First-principles data

TbHoNCl3 (C2/m) by r2SCAN+rVV10 => electron density-of-states effective mass 1.6 m_e, CB effective density of states at 300 K 4.9e+19 cm⁻³, spacing of the two lowest CBs 1.44 eV, effective mass (holes) 2.3 m_e, DOS effective mass m*_DOS (holes) 8.0 m_e, effective DOS Nv (T = 300 K) 5.6e+20 cm⁻³